Relaxed structures from a DFT study of these cases:
- P on Si's site with added H near the interface of HfO2/SiO2 on Si0.75Ge0.25(001) strained to Si
- P on Si's site near the interface of HfO2/SiO2 on Si0.75Ge0.25(001) strained to Si

They can include metastable forms and reference structures, such as a clean host or a free molecule. Learned potentials proposed many of the starting structures, and made any amorphous part.

A periodic cell (Ge22H4Hf33O130PSi99, charge -1), relaxed in r2SCAN:
289
Lattice="10.8885 0 0 0 10.8885 0 1.0626 -0.3853 38.1647" pbc="T T T"
O 2.893 2.679 0.048
O 8.369 8.048 0.113
Si 4.082 3.794 0.228
Si 9.514 9.203 0.214
Si 1.634 1.677 0.321
Si 2.04 6.989 0.293
Si 4.123 9.308 0.278
Si 7.247 6.912 0.414
Si 7.539 1.731 0.48
Si 9.187 3.493 0.483
Si 0.292 8.067 1.5
Ge 2.872 10.864 1.53
Si 5.719 2.699 1.602
Si 3.107 5.428 1.637
Ge 5.638 8.11 1.64
Si 8.549 10.866 1.634
Ge 8.35 5.311 1.73
Ge 0.115 2.679 1.764
Si 4.347 1.289 2.93
Ge 1.611 4.125 3.003
Si 9.864 6.705 2.959
Si 1.58 9.435 2.97
Ge 7.077 9.531 2.981
Si 6.97 4.002 3.129
Si 4.393 6.714 3.106
Si 9.82 1.206 3.169
Si 5.667 -0.044 4.374
Ge 2.993 2.648 4.355
Si 8.4 2.623 4.421
Si 0.256 5.421 4.436
Si 2.969 8.097 4.366
Ge 8.465 8.072 4.353
Si 5.716 5.382 4.511
Si 0.316 10.754 4.464
Si 1.659 1.266 5.797
Si 7.036 1.28 5.753
Si 4.321 4.02 5.78
Si 9.795 3.997 5.774
Si 7.121 6.725 5.828
Si 1.624 6.757 5.764
Si 4.357 9.431 5.754
Si 9.81 9.426 5.779
Si 0.275 2.631 7.145
Ge 5.673 2.635 7.139
Si 3.034 10.802 7.14
Ge 8.419 10.797 7.132
Ge 2.969 5.383 7.168
Si 8.505 5.38 7.187
Ge 0.245 8.053 7.187
Si 5.729 8.078 7.162
Si 4.37 1.229 8.54
Si 9.816 1.266 8.518
Si 1.608 3.986 8.544
Ge 7.064 4.044 8.529
Si 7.099 9.408 8.547
Si 4.373 6.724 8.555
Si 9.83 6.693 8.649
Ge 1.652 9.459 8.556
Si 2.978 2.592 9.837
Ge 8.443 2.622 9.909
Si 5.697 5.381 9.947
Si 5.762 10.775 9.889
Si 11.109 10.774 9.917
Si 0.368 5.359 10.012
Ge 3.063 8.106 9.997
Si 8.428 8.065 9.972
Si 1.607 1.25 11.184
Si 4.381 3.864 11.212
Si 7.141 1.165 11.293
Si 9.777 4.036 11.259
Si 6.951 6.828 11.326
Si 4.505 9.46 11.331
Si 9.836 9.39 11.376
Si 1.787 6.691 11.453
Ge 11.081 2.561 12.543
Ge 3.032 -0.046 12.562
Si 5.746 2.5 12.588
Ge 8.364 5.428 12.599
Si 3.231 5.209 12.735
Si 8.469 -0.125 12.755
Si 11.218 8.035 12.79
Ge 5.544 7.999 12.919
Ge 1.549 4.006 13.862
Si 6.879 4.069 13.886
Si 1.847 9.38 14.024
Si 4.336 1.306 14.056
Si 9.795 1.251 14.084
Si 9.65 6.784 14.104
Ge 7.052 9.522 14.216
P 4.798 4.969 14.443
Si 2.697 2.507 15.227
Si 10.853 5.143 15.186
Si 0.66 0.103 15.314
Si 8.573 2.948 15.274
Si 5.195 10.481 15.418
Si 8.088 7.87 15.598
O 1.682 1.307 15.724
O 9.727 4.037 15.738
Si 3.544 8.695 15.653
Si 5.074 6.754 15.772
O 6.706 7.032 15.918
H 0.741 5.697 16.315
O 3.026 3.287 16.624
O 7.976 2.28 16.651
H 5.56 0.106 16.774
O 11.233 10.285 16.768
O 8.816 8.08 17.084
O 2.599 8.805 17.054
O 4.765 6.066 17.245
O 6.333 3.893 17.815
Si 1.285 9.426 17.787
Si 7.641 2.946 18.088
Si 2.525 3.407 18.145
O 9.999 5.965 18.122
O 0.972 3.962 18.231
Si 5.148 4.919 18.295
Si 9.736 7.551 18.311
O 11.177 8.284 18.375
O 9.062 3.598 18.601
O 2.633 1.951 18.829
O 3.728 4.292 18.824
Si 10.409 4.531 18.759
O 1.825 10.323 19.03
O 7.147 1.85 19.178
O 5.875 5.646 19.546
Si 1.986 0.85 19.794
O 8.947 7.795 19.755
O 11.391 1.432 20.144
O 6.551 10.302 20.148
O 10.63 4.774 20.34
Si 7.365 0.821 20.403
O 8.977 0.55 20.509
Si 6.314 5.294 21.041
O 2.844 0.685 21.154
Si 10.256 1.195 21.233
O 7.769 4.674 21.338
Si 9.156 8.101 21.333
Hf 5.949 8.968 21.445
O 5.226 4.248 21.671
O 6.304 6.796 21.7
O 10.333 9.071 21.655
O 3.206 5.876 21.81
O 6.956 1.395 21.851
Hf 9.684 4.6 21.986
O 9.944 2.561 22.126
O 4.111 8.363 22.078
O 9.295 6.72 22.246
O 7.811 8.701 22.154
O 1.51 7.833 22.275
O 2.783 3.26 22.394
Si 3.819 4.487 22.383
O 10.818 0.373 22.521
Si 2.964 7.304 22.514
O 5.323 10.407 22.746
Hf 3.116 1.159 23.051
Hf 11.506 9.346 23.248
O 11.253 4.933 23.318
Hf 7.531 6.755 23.466
O 2.501 10.069 23.51
Hf 6.477 0.979 23.738
O 4.852 2.11 23.84
O 1.487 1.894 23.896
O 3.754 4.761 24.026
O 6.42 5.144 23.956
Hf 10.342 1.634 24.145
O 8.807 4.957 24.116
O 8.314 2.074 24.197
O 3.276 7.32 24.196
O 5.832 7.723 24.227
Hf 1.796 3.909 24.347
Hf 4.385 9.285 24.273
O 11.399 7.91 24.774
O 10.575 -0.208 24.903
Hf 10.365 6.114 24.897
O 8.668 7.524 24.962
O 6.171 10.218 25.045
Hf 7.441 3.714 25.135
Hf 4.989 6.036 25.136
O 3.677 0.46 25.279
O 10.943 3.178 25.436
O 1.319 5.57 25.645
O 6.517 1.732 25.789
O 5.55 4.133 26.017
Hf 4.543 2.304 26.147
O 2.672 3.078 26.057
Hf 2.084 7.406 26.117
O 3.66 8.829 26.177
O 6.646 6.31 26.497
O 3.692 6.104 26.668
O 8.553 9.784 26.701
O 9.737 6.058 26.782
Hf 6.737 -0.237 26.92
Hf 10.453 10.482 26.933
O 1.413 0.832 27.027
O 7.952 3.787 27.041
Hf 8.232 7.617 26.957
O 1.191 9.16 27.022
Hf 2.965 10.504 27.062
O 9.886 1.518 27.164
Hf 0.898 2.768 27.301
O 4.724 0.706 27.573
O 6.435 8.808 27.736
Hf 6.431 4.874 27.993
O 4.968 3.289 28.247
O 1.842 6.972 28.216
O 9.864 7.963 28.256
O 7.302 1.077 28.378
O 10.352 3.953 28.366
Hf 8.828 2.53 28.522
O 2.248 3.821 28.47
Hf 3.211 5.585 28.624
O 7.932 6.144 28.706
Hf 9.869 5.88 28.93
O 5.135 6.288 28.998
O 2.703 9.723 29.027
O 10.558 10.384 29.03
Hf 11.622 8.553 29.145
Hf 5.622 1.742 29.397
O 0.897 1.905 29.506
Hf 5.72 8.252 29.547
O 7.224 3.46 29.555
O 5.401 10.434 29.887
O 3.703 1.476 30.042
Hf 2.353 2.963 30.349
O 11.034 6.937 30.28
O 9.246 1.919 30.42
O 2.93 5.09 30.531
O 7.322 8.134 30.542
Hf 10.861 0.525 30.739
Hf 3.563 10.331 30.673
O 9.484 4.679 30.901
O 4.334 8.408 31.012
O 11.733 9.373 31.051
O 5.797 2.517 31.389
Hf 7.88 3.251 31.542
O 1.92 0.846 31.754
O 1.022 3.699 31.769
Si 10.537 4.493 32.105
Si 7.667 8.389 32.1
O 3.451 3.352 32.247
O 7.043 4.937 32.228
Hf 11.125 7.858 32.304
O 9.841 0.115 32.421
O 2.35 7.195 32.414
O 9.131 7.839 32.367
O 7.429 9.949 32.421
Hf 2.469 5.168 32.606
Si 4.795 2.588 32.679
O 7.75 1.698 32.758
O 11.193 5.798 32.783
O 3.187 9.817 32.834
O 6.459 7.593 32.94
O 4.241 1.093 33.035
Si 8.362 0.243 33.053
Si 2.726 0.458 33.137
O 4.696 5.928 33.093
Hf 4.017 7.925 33.117
O 9.739 3.55 33.197
Si 6.343 5.931 33.258
O 5.42 3.299 34.005
O 11.173 8.696 34.097
O 1.909 0.743 34.46
O 2.422 5.154 34.56
O 8.22 0.033 34.669
O 7.163 5.817 34.662
Si 9.965 3.393 34.864
O 3.386 7.57 34.965
O 11.495 2.844 35.194
O 8.773 2.46 35.392
O 9.622 4.872 35.398
O 9.244 7.429 35.392
O 3.472 2.514 35.468
Si 5.101 2.765 35.534
Si 10.743 8.095 35.527
Si 1.945 1.923 35.586
Si 8.476 6.019 35.618
Si 2.421 6.396 35.598
Si 7.788 1.196 35.706
O 6.177 1.528 35.655
O 11.8 6.918 35.863
O 5.45 3.752 36.781
O 10.826 9.158 36.777
O 1.867 1.22 37.039
O 2.842 5.809 37.052
O 7.877 5.921 37.118
O 8.136 0.712 37.193
H 5.841 9.489 37.232
H 10.736 3.541 37.324
O 4.082 7.816 37.955

A periodic cell (Ge22H4Hf33O130PSi99, charge -1), relaxed in r2SCAN:
289
Lattice="10.8885 0 0 0 10.8885 0 1.0626 -0.3853 38.1647" pbc="T T T"
O 2.809 2.776 0.054
O 8.275 8.147 0.099
Si 4.017 3.869 0.218
Si 9.445 9.277 0.193
Si 1.566 1.755 0.322
Si 1.964 7.06 0.291
Si 4.03 9.393 0.261
Si 7.174 6.99 0.392
Si 7.473 1.809 0.482
Si 9.11 3.578 0.474
Ge 2.793 0.06 1.526
Si 0.207 8.141 1.486
Si 8.479 0.056 1.624
Si 5.641 2.777 1.593
Si 3.035 5.51 1.63
Ge 5.55 8.188 1.61
Ge 8.269 5.398 1.719
Ge 10.922 2.76 1.752
Si 4.255 1.383 2.922
Si 9.769 6.798 2.949
Ge 1.518 4.219 2.985
Si 1.479 9.528 2.952
Ge 6.979 9.622 2.953
Si 6.872 4.102 3.113
Si 4.296 6.816 3.094
Si 9.726 1.301 3.16
Ge 2.89 2.741 4.34
Si 2.867 8.205 4.349
Ge 8.36 8.168 4.329
Si 5.57 0.048 4.354
Si 8.296 2.721 4.402
Si 0.159 5.514 4.419
Si 0.215 -0.042 4.451
Si 5.605 5.478 4.495
Si 6.928 1.379 5.732
Si 1.52 6.863 5.737
Si 4.236 9.556 5.744
Si 1.541 1.373 5.779
Si 4.211 4.112 5.768
Si 9.678 4.104 5.752
Si 6.992 6.841 5.797
Si 9.696 9.527 5.759
Si 2.913 0.045 7.14
Ge 8.307 0.014 7.114
Ge 5.562 2.723 7.127
Si 11.034 2.732 7.122
Ge 2.852 5.485 7.141
Si 8.355 5.484 7.141
Si 5.608 8.204 7.136
Ge 11.022 8.154 7.156
Si 9.688 1.375 8.51
Si 1.462 4.108 8.507
Ge 6.952 4.131 8.513
Si 4.269 6.829 8.511
Si 6.954 9.549 8.534
Ge 1.52 9.578 8.528
Si 4.237 1.369 8.56
Si 9.66 6.808 8.575
Si 2.856 2.785 9.841
Si 5.635 0.029 9.914
Si 10.972 -0.004 9.903
Ge 8.308 2.71 9.924
Si 11.014 5.44 9.92
Si 5.583 5.481 9.905
Ge 2.915 8.177 9.928
Si 8.307 8.207 9.918
Si 1.486 1.396 11.117
Si 4.199 4.126 11.256
Si 9.626 4.121 11.289
Si 1.47 6.822 11.268
Si 6.932 6.849 11.25
Si 4.329 9.549 11.276
Si 6.951 1.355 11.363
Si 9.63 9.551 11.365
Ge 2.899 0.091 12.48
Ge 11.004 2.668 12.542
Si 5.537 2.75 12.637
Si 2.884 5.544 12.616
Ge 8.283 5.535 12.687
Si 11.005 8.125 12.685
Si 8.229 -0.036 12.808
Ge 5.653 8.185 12.755
Si 1.619 9.519 13.83
Ge 1.542 4.074 13.861
Si 4.261 1.309 14.019
Si 9.756 1.256 14.034
Si 6.69 4.309 13.988
Si 4.172 6.874 14.124
Si 9.624 6.875 14.164
Ge 7.069 9.384 14.402
O 7.508 3.425 15.087
Si 0.536 0.111 15.244
Si 2.62 2.471 15.184
Si 10.91 5.22 15.218
P 4.958 5.096 15.262
Si 3.239 8.741 15.333
Si 5.058 10.379 15.326
Si 8.927 2.797 15.542
O 1.536 1.336 15.66
Si 8.005 7.522 15.819
O 9.959 4.022 15.893
H 0.837 5.85 16.286
O 3.013 3.17 16.591
H 5.219 -0.048 16.74
O 11.184 10.24 16.689
O 5.453 5.578 16.779
O 2.463 8.644 16.817
O 8.562 2.013 16.927
O 8.883 8.012 17.205
Si 1.282 9.39 17.669
O 6.693 3.594 17.947
Si 2.715 3.385 18.141
Si 5.526 4.698 18.148
O 10.171 5.927 18.228
Si 8.03 2.729 18.27
O 1.215 4.019 18.35
Si 9.827 7.506 18.398
O 11.232 8.32 18.446
O 4.022 4.253 18.618
O 9.355 3.512 18.838
O 2.007 10.332 18.785
O 2.837 1.971 18.9
Si 10.647 4.533 18.898
O 7.454 1.639 19.301
O 6.085 5.576 19.4
Si 2.14 0.772 19.7
O 9.05 7.702 19.854
O 0.642 1.307 20.069
O 6.72 10.097 20.174
Si 7.599 0.559 20.469
O 10.86 4.808 20.475
O 9.2 0.262 20.58
Si 6.423 5.196 20.935
O 2.964 0.506 21.068
Si 10.454 1.039 21.213
O 7.862 4.557 21.286
Si 9.225 7.976 21.43
Hf 6.028 8.804 21.471
O 5.3 4.173 21.553
O 6.386 6.66 21.66
O 3.258 5.748 21.829
O 10.36 8.971 21.813
O 7.185 1.154 21.904
Hf 9.758 4.462 21.995
O 10.064 2.411 22.073
O 4.178 8.222 22.071
O 7.865 8.545 22.243
O 2.894 3.118 22.32
Si 3.915 4.356 22.337
O 9.37 6.578 22.305
O 1.571 7.704 22.316
O 11.106 0.287 22.499
Si 3.03 7.177 22.536
O 5.416 10.264 22.761
Hf 3.184 1.016 22.958
O 11.316 4.798 23.335
Hf 0.721 9.235 23.307
Hf 7.59 6.604 23.488
O 2.617 9.942 23.484
Hf 6.608 0.813 23.75
O 4.941 1.941 23.767
O 1.63 1.809 23.911
O 3.866 4.584 24.001
O 6.484 4.978 23.987
Hf 10.465 1.536 24.113
O 8.878 4.841 24.133
O 8.441 1.967 24.214
O 3.355 7.186 24.216
O 5.893 7.582 24.216
Hf 1.878 3.818 24.345
Hf 4.461 9.164 24.293
O 11.476 7.819 24.832
Hf 10.441 6.025 24.894
O 10.651 10.596 24.898
O 8.726 7.428 24.957
Hf 5.054 5.898 25.149
O 6.238 10.106 25.085
O 3.744 0.325 25.241
Hf 7.529 3.59 25.181
O 11.025 3.053 25.429
O 1.39 5.467 25.642
O 6.603 1.641 25.746
Hf 4.562 2.18 25.899
O 2.742 3.002 26.074
O 5.608 3.991 26.101
Hf 2.169 7.3 26.175
O 3.729 8.752 26.201
O 6.707 6.25 26.496
O 3.772 6 26.674
O 8.616 9.752 26.697
O 9.8 5.979 26.773
Hf 6.832 -0.267 26.946
Hf 8.305 7.564 26.947
O 1.471 0.758 27.012
O 1.291 9.104 27.035
Hf 10.534 10.407 26.95
O 8.011 3.739 27.08
Hf 3.034 10.455 27.069
O 9.938 1.436 27.207
Hf 0.95 2.696 27.319
O 4.705 0.868 27.534
O 6.505 8.789 27.731
Hf 6.518 4.892 28.055
O 1.959 6.888 28.238
O 9.982 7.924 28.188
O 7.283 1.107 28.38
O 10.404 3.896 28.367
Hf 8.89 2.479 28.546
O 2.248 3.77 28.486
O 4.911 3.644 28.614
Hf 3.385 5.45 28.655
O 8.031 6.149 28.713
Hf 9.963 5.836 28.911
O 5.229 6.362 29.017
O 2.776 9.703 29.034
O 10.626 10.315 29.036
Hf 0.839 8.492 29.14
Hf 5.605 1.861 29.37
O 0.928 1.844 29.509
O 7.302 3.447 29.569
Hf 5.764 8.301 29.554
O 5.417 10.46 29.829
O 3.734 1.488 30.061
O 11.077 6.915 30.276
O 9.288 1.869 30.443
Hf 2.358 2.947 30.362
O 2.909 5.09 30.543
O 7.381 8.174 30.527
Hf 10.901 0.469 30.746
Hf 3.613 10.343 30.684
O 9.532 4.654 30.888
O 0.914 9.341 31.05
O 4.398 8.446 31.051
O 5.844 2.492 31.4
Hf 7.927 3.226 31.557
O 1.946 0.835 31.757
O 1.045 3.668 31.806
Si 10.568 4.485 32.107
Si 7.704 8.378 32.096
O 3.488 3.355 32.234
O 7.062 4.914 32.215
Hf 11.157 7.848 32.3
O 9.874 0.071 32.434
O 2.382 7.193 32.417
O 9.164 7.814 32.361
O 7.457 9.927 32.461
Hf 2.502 5.163 32.615
Si 4.824 2.582 32.673
O 7.794 1.679 32.776
O 11.225 5.791 32.78
O 6.488 7.571 32.91
O 3.208 9.817 32.861
O 4.258 1.095 33.039
Si 8.399 0.222 33.075
Si 2.744 0.455 33.148
O 4.71 5.921 33.088
Hf 4.043 7.929 33.12
O 9.734 3.569 33.198
Si 6.359 5.916 33.236
O 5.429 3.309 34
O 11.181 8.712 34.083
O 1.908 0.761 34.456
O 2.425 5.168 34.574
O 7.168 5.812 34.646
O 8.242 0.043 34.696
Si 9.955 3.416 34.865
O 3.399 7.579 34.97
O 11.484 2.868 35.186
O 8.759 2.488 35.393
O 9.618 4.898 35.4
O 9.238 7.452 35.375
O 3.464 2.528 35.46
Si 5.091 2.785 35.527
Si 10.735 8.124 35.513
Si 1.932 1.948 35.574
Si 8.469 6.043 35.605
Si 2.416 6.42 35.597
Si 7.779 1.22 35.703
O 6.166 1.547 35.651
O 11.796 6.954 35.859
O 5.421 3.783 36.771
O 10.793 9.198 36.756
O 1.827 1.262 37.032
O 2.813 5.845 37.063
O 7.847 5.97 37.099
O 8.1 0.759 37.203
H 5.738 9.577 37.211
H 10.668 3.617 37.315
O 3.977 7.91 37.949

A periodic cell (Ge22H4Hf33O130PSi99, charge -1), relaxed in r2SCAN:
289
Lattice="10.8885 0 0 0 10.8885 0 1.0626 -0.3853 38.1647" pbc="T T T"
O 2.849 2.758 0.076
O 8.321 8.126 0.127
Si 4.053 3.856 0.242
Si 9.483 9.265 0.221
Si 1.6 1.743 0.344
Si 2.006 7.056 0.312
Si 4.079 9.383 0.311
Si 7.212 6.976 0.422
Si 7.505 1.797 0.509
Si 9.146 3.564 0.511
Si 0.252 8.133 1.522
Ge 2.832 0.051 1.567
Si 5.681 2.769 1.631
Si 8.518 0.044 1.656
Si 3.074 5.501 1.658
Ge 5.598 8.173 1.658
Ge 0.075 2.748 1.785
Ge 8.308 5.385 1.757
Si 4.301 1.37 2.966
Ge 1.565 4.204 3.025
Si 9.816 6.783 2.988
Si 1.526 9.516 2.999
Ge 7.028 9.607 3.001
Si 4.341 6.798 3.137
Si 9.773 1.285 3.198
Si 6.92 4.086 3.162
Si 5.619 0.036 4.402
Ge 2.939 2.728 4.387
Si 2.92 8.194 4.397
Ge 8.413 8.152 4.379
Si 8.353 2.706 4.453
Si 0.208 5.502 4.463
Si 5.657 5.467 4.544
Si 0.264 10.838 4.498
Si 1.596 1.36 5.838
Si 6.984 1.361 5.785
Si 4.265 4.097 5.817
Si 9.741 4.089 5.812
Si 1.575 6.847 5.786
Si 4.292 9.543 5.803
Si 9.751 9.511 5.808
Si 7.051 6.825 5.859
Si 2.975 0.037 7.202
Ge 8.363 -0.007 7.167
Si 0.218 2.726 7.192
Ge 5.619 2.71 7.177
Ge 2.913 5.472 7.192
Si 8.42 5.466 7.204
Ge 11.076 8.138 7.203
Si 5.665 8.19 7.199
Si 4.302 1.367 8.627
Si 9.744 1.36 8.557
Si 1.552 4.098 8.588
Ge 7.002 4.117 8.573
Si 4.324 6.811 8.575
Si 9.733 6.791 8.639
Si 7.018 9.53 8.602
Ge 1.576 9.56 8.577
Si 11.04 -0.005 9.938
Si 2.962 2.792 9.936
Si 5.699 0.024 9.973
Ge 8.36 2.688 9.97
Si 11.106 5.443 9.989
Si 5.636 5.465 9.976
Ge 2.971 8.16 9.981
Si 8.373 8.177 9.974
Si 1.563 1.386 11.153
Si 9.698 4.099 11.305
Si 6.995 6.82 11.32
Si 4.381 9.538 11.315
Si 7.011 1.348 11.441
Si 4.323 4.112 11.404
Si 1.582 6.8 11.374
Si 9.7 9.539 11.387
Ge 2.968 0.087 12.51
Ge 11.057 2.644 12.54
Si 2.998 5.531 12.747
Ge 8.34 5.454 12.7
Si 11.1 8.174 12.709
Si 8.348 -0.033 12.818
Si 5.667 2.733 12.801
Ge 5.684 8.182 12.767
Ge 1.557 4.059 13.885
Si 1.661 9.587 13.887
Si 4.278 1.318 14.079
Si 9.792 1.302 14.066
Si 9.739 6.816 14.088
Si 7.051 4.064 14.2
Si 4.201 6.99 14.227
Ge 7.027 9.517 14.359
Si 2.624 2.474 15.206
Si 10.922 5.192 15.236
Si 0.545 0.164 15.272
Si 8.769 2.939 15.318
P 5.814 5.742 15.345
Si 3.251 8.811 15.377
Si 5.042 10.418 15.398
Si 8.222 7.8 15.579
O 1.557 1.364 15.763
O 6.973 6.707 15.837
O 9.854 4.072 15.856
H 0.81 5.823 16.328
O 3.079 3.279 16.552
O 8.213 2.151 16.653
O 5.141 5.377 16.749
O 11.146 10.238 16.685
H 5.327 -0.025 16.795
O 2.442 8.629 16.843
O 8.804 7.994 17.116
Si 1.232 9.364 17.657
O 6.504 3.552 17.985
Si 7.88 2.698 18.129
Si 2.607 3.375 18.086
O 1.086 3.973 18.227
Si 5.345 4.643 18.199
O 10.028 5.893 18.168
Si 9.745 7.478 18.341
O 11.155 8.265 18.364
O 9.237 3.443 18.66
O 3.853 4.244 18.714
O 2.704 1.919 18.762
Si 10.512 4.471 18.791
O 1.909 10.278 18.823
O 7.425 1.519 19.12
O 5.964 5.58 19.375
Si 2.051 0.763 19.666
O 8.97 7.721 19.783
O 0.56 1.308 20.047
O 6.655 10.078 20.129
Si 7.522 0.554 20.395
O 10.733 4.713 20.37
O 9.119 0.263 20.572
Si 6.375 5.197 20.904
O 2.908 0.557 21.021
Si 10.377 1.04 21.198
O 7.816 4.541 21.201
Si 9.175 7.984 21.37
Hf 5.981 8.802 21.449
O 5.263 4.173 21.538
O 6.36 6.661 21.624
O 10.341 8.949 21.738
O 7.073 1.206 21.798
O 3.228 5.757 21.806
Hf 9.702 4.461 21.96
O 4.13 8.229 22.032
O 10.006 2.415 22.053
O 9.307 6.575 22.228
O 7.833 8.562 22.202
O 2.848 3.136 22.299
Si 3.878 4.365 22.321
O 1.53 7.697 22.297
O 11.022 0.278 22.48
Si 2.994 7.183 22.516
O 5.378 10.272 22.721
Hf 3.137 1.028 22.924
O 11.273 4.806 23.288
Hf 0.673 9.234 23.27
O 2.567 9.952 23.437
Hf 7.558 6.625 23.466
Hf 6.57 0.84 23.683
O 4.896 1.951 23.724
O 1.576 1.812 23.869
O 3.83 4.595 23.982
O 6.448 4.998 23.96
Hf 10.42 1.538 24.1
O 8.839 4.855 24.094
O 8.394 1.975 24.16
O 3.325 7.201 24.192
O 5.859 7.602 24.179
Hf 1.834 3.823 24.311
Hf 4.42 9.189 24.27
O 11.439 7.826 24.805
Hf 10.409 6.027 24.871
O 8.702 7.44 24.926
O 10.625 10.602 24.883
O 6.203 10.135 25.041
Hf 5.02 5.915 25.129
O 3.702 0.328 25.205
Hf 7.483 3.599 25.157
O 10.987 3.066 25.403
O 1.361 5.476 25.604
O 6.563 1.663 25.693
Hf 4.521 2.188 25.858
O 2.698 3.011 26.043
O 5.568 4.005 26.078
Hf 2.135 7.31 26.156
O 3.698 8.761 26.175
O 6.68 6.266 26.469
O 3.738 6.015 26.653
O 8.588 9.765 26.667
O 9.775 5.993 26.75
Hf 6.796 -0.251 26.905
Hf 8.282 7.58 26.925
Hf 10.507 10.415 26.937
O 1.445 0.771 27.002
O 1.264 9.114 27.017
O 7.979 3.75 27.051
Hf 3.01 10.465 27.052
O 9.914 1.449 27.185
Hf 0.927 2.71 27.301
O 4.683 0.885 27.501
O 6.488 8.806 27.709
Hf 6.494 4.91 28.037
O 1.923 6.894 28.217
O 9.957 7.94 28.167
O 7.255 1.128 28.339
O 10.376 3.911 28.347
Hf 8.862 2.491 28.526
O 2.228 3.784 28.468
O 4.889 3.674 28.614
Hf 3.365 5.466 28.643
O 8.009 6.166 28.693
Hf 9.942 5.852 28.896
O 5.209 6.387 28.994
O 2.757 9.711 29.018
O 10.607 10.328 29.024
Hf 0.817 8.506 29.128
Hf 5.584 1.876 29.348
O 0.911 1.863 29.502
Hf 5.756 8.322 29.541
O 7.286 3.466 29.552
O 5.398 10.478 29.808
O 3.716 1.5 30.043
O 11.051 6.932 30.263
O 9.264 1.872 30.419
Hf 2.346 2.965 30.35
O 2.887 5.109 30.53
O 7.369 8.196 30.524
Hf 10.887 0.484 30.735
Hf 3.594 10.355 30.671
O 9.528 4.655 30.889
O 4.394 8.464 31.041
O 0.904 9.354 31.038
O 5.84 2.499 31.388
Hf 7.916 3.237 31.545
O 1.936 0.848 31.753
O 1.046 3.679 31.806
Si 10.565 4.493 32.11
Si 7.7 8.398 32.093
O 3.495 3.377 32.219
O 7.065 4.922 32.228
Hf 11.154 7.863 32.302
O 9.871 0.09 32.428
O 2.383 7.205 32.413
O 9.162 7.837 32.354
O 7.454 9.946 32.464
Hf 2.503 5.176 32.615
Si 4.824 2.595 32.668
O 7.796 1.699 32.776
O 11.224 5.806 32.771
O 6.492 7.584 32.911
O 3.199 9.83 32.85
O 4.251 1.109 33.028
Si 8.398 0.241 33.078
Si 2.737 0.469 33.142
O 4.716 5.937 33.091
Hf 4.042 7.944 33.117
O 9.748 3.578 33.211
Si 6.366 5.93 33.247
O 5.43 3.309 34.003
O 11.182 8.712 34.091
O 1.916 0.774 34.461
O 2.435 5.184 34.574
O 8.254 0.057 34.699
O 7.176 5.83 34.659
Si 9.971 3.424 34.877
O 3.406 7.595 34.97
O 11.499 2.875 35.208
O 8.777 2.495 35.407
O 9.628 4.904 35.413
O 9.248 7.458 35.395
O 3.479 2.533 35.475
Si 5.107 2.787 35.537
Si 10.747 8.127 35.528
Si 1.948 1.951 35.592
Si 8.479 6.05 35.624
Si 2.432 6.431 35.605
Si 7.798 1.227 35.72
O 6.185 1.552 35.658
O 11.81 6.957 35.867
O 5.443 3.775 36.789
O 10.816 9.193 36.779
O 1.857 1.26 37.051
O 2.841 5.863 37.072
O 7.869 5.971 37.124
O 8.123 0.766 37.221
H 10.695 3.608 37.35
H 5.797 9.572 37.269
O 4.031 7.9 37.981
